At the HSE06+rVV10 on r2SCAN+rVV10 geometries level, one Sr adatom on free-standing 1L 1H-MoS2 with one substitutional Nb (Nb_Mo) (remark: not checked against measurements) shows a barrier to pass through the sheet from where it lands of 9.09 eV.